Calculated properties

| formula | symmetry | system | functional | remark | result |
|---|---|---|---|---|---|
| cubic diamond (C) | - | vacancy-vacancy pair ($\mathrm{V_{C}}$–$\mathrm{V_{C}}$), charge +1, spin 1/2, about Cs symmetry, nucleus: C with 4 C at 1.54 to 1.56 Å, 2.43 Å from the atom with the most spin, mean of 2 alike, the higher in isotropic coupling's size of 2 such | DD-PBE0 on HSE06 geometries | may be spin-contaminated | ¹³C isotropic hyperfine parameter a$_{iso}$ 19.4 MHz; dipolar part of the ¹³C hyperfine interaction, (A∥ − A$_{iso}$)/2 2.80 MHz; spin-up minus spin-down electron count in the atom's Voronoi cell 0.022 electrons |
| amorphous-phase Al$_3$O$_3$N | - | one H2 molecule, at one cell's bottleneck, in a ring of 5 Al, 1 N and 4 O atoms, centred 1.87 Å from the nearest atom of the undisturbed glass, closest contact H to O 2.02 Å | r2SCAN+rVV10 | a learned potential made the glass; bonds of the glass change; for the intact gas, which may also react with the glass | jump distance 3.2 Å; maximum displacement of any glass atom between the initial and final states of the hop 0.3 Å; activation energy for that single hop out of the shallower well (coarser computational settings) 0.28 eV; single-hop migration barrier from the deeper site (coarser settings) 0.55 eV |
| otherwise H-covered Si(001)-2×1 | - | band of the umbrella of CH3 bonded to Si (one mode per cell) at the reacting site after the step SiH3CH3(g) → SiH2CH3* + H* (at the two atoms of one dimer (bare Ge and bare Ge)), 2.4 nm² cell | r2SCAN+rVV10 | not checked against measurements; this method's intensities are noisy on Si and Ge, and weak ones by twofold or more; the product may have lower forms | IR intensity per cell from the dynamic dipole normal to the surface 0.0 km/mol |
| the reaction RuCp(CO)* → Ru(Cp)* + CO* on Ru(0001) | - | - | harmonic transition-state theory on optB88-vdW//rev-vdW-DF2 | the same calculation in rev-vdW-DF2 missed its lab check on barriers | log10 of the forward rate coefficient in s⁻¹ at 200 °C 11.0; log10 of the forward rate coefficient in s⁻¹ at 300 °C 11.4; log10 of the forward rate coefficient in s⁻¹ at 400 °C 11.6; log10 of the reverse rate constant in s⁻¹ at 300 °C, per site at unit coverages 9.2 |
| rutile TiO2 with 2 Ga for Ti and 1 O vacancy in 8 formula units | - | lowest arrangement found, (110) film clamped to the lattice of RuO2, space group P1, the ideal rutile cell's axes a ≤ b, single domain at 0 K and fixed strain | r2SCAN+rVV10 with PBEsol's Born charges and ε∞ | this method missed its lab check; for one orientation of the dopants; the cell is polar, so this may be a frozen ferroelectric's response; undoped rutile TiO2 comes out much too soft | isotropic average of the static dielectric tensor 76.6; through-thickness static relative permittivity 82.4; static k-value in the a direction 63.1; static ε$_r$ along b 88.7; c-axis static κ 77.9 |
| gaseous TeF6⁻ | - | doublet, anion of: tellurium hexafluoride | ωB97X-D3(BJ) | - | Hirshfeld charge on Te 0.73 e; partial charge per F atom (Hirshfeld) -0.29 e; integrated spin density on the Te atom (Hirshfeld partitioning) 0.24; Hirshfeld spin population per F atom 0.13 |
| amorphous In-Zn oxide (In:Zn = 2:1) | - | O atom (bonded to 2 In and 2 Zn at 1.96 to 2.24 Å), defect-free, quenched sample 2 | r2SCAN with semicore states | such values missed their lab check; a learned potential made the glass | C_Q(¹⁷O) -3.13 MHz |
| otherwise H-covered GaN(0001), with one In atom in the nearest like top site that isn't bonded to the site | - | reaction NH3(g) + CH3* → NH2* + CH4(g) (exchange with a surface group; the molecule's H atom bonds to the surface group's C atom, and the rest of the molecule stays on the surface) at a surface Ga atom, H on three top atoms in four, a neighbouring Ga bears H, 1.05 nm² cell | r2SCAN+rVV10 | - | ZPE contribution to the surface reaction barrier E$_a$, referenced to the adsorbed reactant -0.16 eV; change in the transition-state energy on including ZPE, versus separated reactants -0.02 eV; ΔE$_{ZPE}$ of adsorption, prior to reaction 0.14 eV; difference in zero-point energy between the separated products and the separated reactants (products minus reactants) 0.05 eV |
| m-ZrO$_2$ | - | Cl-N pair ($\mathrm{Cl_{O}}$–$\mathrm{N_{O}}$), charge +3, at a 3-fold site of O, C1 symmetry, local vibrational mode: the only one, mainly a stretch of O-N | RPBE at r2SCAN's lattice | its lab check passed, but had no case like this | harmonic frequency 992 cm^-1 |
| InGaZnO$_4$ with an amorphous structure | - | O atom (bonded to 3 In and 1 Ga; 3.81 Å from the defect) at interstitial H (charge -1; as H on metal; nearest metals Zn at 1.7 Å, In at 1.9 Å, Zn at 2.4 Å, In at 3.1 Å and Ga at 3.5 Å) | r2SCAN | such values missed their lab check; a learned potential made the glass; usually not the lowest form at this charge | C_Q(¹⁷O) 2.29 MHz; EFG tensor asymmetry 0.48 |
| polar orthorhombic (Pca21) HfO$_2$ | - | (001) film at 0% biaxial strain, uniform polarization reversal with the polar and spacer layers swapping roles | HSE06 on r2SCAN+rVV10 geometries | - | calculated energy gap (at the transition state) 6.45 eV |
| gas-phase dissociative electron attachment e⁻ + SnH2Ph → SnHPh + H⁻ | - | - | PBE0-D3(BJ)//ωB97X-D3(BJ) | not checked against measurements | thermochemical threshold E$_{th}$(0 K) 1.32 eV |
| decomposition of adsorbed SiH$_3$N(C(CH$_3$)(NCH(CH$_3$)$_2$))(CH(CH$_3$)$_2$) to adsorbed SiH$_2$N(C(CH$_3$)(NCH(CH$_3$)$_2$))(CH(CH$_3$)$_2$) and an adsorbed hydrogen atom on the silicon-terminated (111) surface of CoSi$_2$ | - | - | optB88-vdW//rev-vdW-DF2 | not checked against measurements | ΔE$_{rxn}$ (species adsorbed separately) -1.31 eV |
| gas-phase reaction cyclo[C(CHCH2)CHCHCHCHCH] → cyclo[C(CCH2)CHCHCHCHCH] + H | - | - | ωB97M(2)//PBE0-D3(BJ) | - | molar reaction enthalpy at 298 K 433.6 kJ mol⁻¹ |
| RhSi | Pnma | oxygen atoms inserted at random interstitial positions, 3.0 per 100 lattice sites | LDA on PBEsol geometries | many defects may have changed form on relaxing | Fermi-level DOS per atom 0.33 states/(eV atom) |
| gas-phase reaction [ZrCl4]2 → 2 ZrCl4 | - | - | CCSD(T)//PBE0-D3(BJ) | not checked against measurements | enthalpy of dissociation at 298 K 43.0 kJ mol⁻¹ |
| He–Cr pair (neutral atoms, isolated) | - | lowest electronic state found, classical scattering by the repulsive part of the potential, by centre-of-mass energy | scalar-relativistic LDA | not checked against measurements | momentum-transfer cross section at 100 eV 1.20 Å²; momentum-transfer cross section at 300 eV 0.565 Å²; momentum-transfer cross section at 1000 eV 0.219 Å²; momentum-transfer cross section at 3000 eV 0.0720 Å² |
| H_i in a-In-Ga-Zn-O (In:Ga:Zn = 10:1:1) | - | 177-atom sample no. 2 | r2SCAN | a learned potential made the glass; the activation energy is too high, to judge by measurements | E$_m$ (long-range, from the deepest site), q = +1 1.56 eV |
| C–Pb pair (neutral atoms, isolated) | - | lowest electronic state found, the interaction energy over the bare nuclei's repulsion | scalar-relativistic r2SCAN | not checked against measurements | Coulomb screening function at an internuclear distance of 0.2 Å 0.220; Coulomb screening function at an internuclear distance of 0.25 Å 0.171; Coulomb screening function at an internuclear distance of 0.3 Å 0.135; Coulomb screening function at an internuclear distance of 0.35 Å 0.106; Coulomb screening function at an internuclear distance of 0.4 Å 0.0854; Coulomb screening function at an internuclear distance of 0.45 Å 0.0695 |
| w-GaN:Er with Er at 16.7% of cation sites | - | stress-free, one quasi-random Ga40Er8N48 cell | HSE06 | this method missed its lab check; 4f levels left out | calculated energy gap (counting any defect levels) 3.13 eV |
| As substituting for Si at the coincidence interface of tetragonal MoSi2(110) with Si-terminated 3C-SiC(111) | - | one solute atom per 0.71 nm², matched at 4:9 surface cells, rotated by 0.1°, SiC strained by -2% and -2.3% | r2SCAN | not checked against measurements; an idealized interface, with no sites tried inside the SiC | surface segregation energy of a substitutional solute from bulk MoSi$_2$ onto the MoSi$_2$ fracture surface (< 0 when bound) -0.88 eV |
| amorphous InGaZnO_x (In/Ga/Zn molar ratio 1/2/1) | - | nearest metal to an H on metal at interstitial H (charge -1) | HSE06 ΔSCF on r2SCAN geometries | not checked against measurements; a learned potential made the glass; most sites include a lasting rearrangement of the glass; most sites probably have a lower form | intersite spread in the chemical shift of the Ga 2p photoelectron binding energy (1σ, restricted to the 5 sites where that atom is Ga) 0.33 eV; intersite spread in the chemical shift of the Zn 2p photoelectron binding energy (1σ, restricted to the 8 sites where that atom is Zn) 0.26 eV |
| scandium- and fluorine-doped tetragonal Hf$_{0.5}$Zr$_{0.5}$O$_2$ (space group P42/nmc) with Sc on 6.25% of the cation sites and F on 3.12% of the anion sites | - | stress-free, one quasi-random Hf15Zr15Sc2O62F2 cell | r2SCAN+rVV10 | - | average QTAIM atomic charge of Sc 2.14 e; average QTAIM atomic charge of Hf 2.74 e; average QTAIM atomic charge of Zr 2.70 e; average QTAIM atomic charge of O -1.36 e; average QTAIM atomic charge of F -0.81 e |
| the (11-27) twin boundary in WC-type TaN | - | - | r2SCAN | not checked against measurements | specific grain boundary energy 2.825 J m-2; boundary excess volume V$_{xs}$ per unit area 0.38 Å |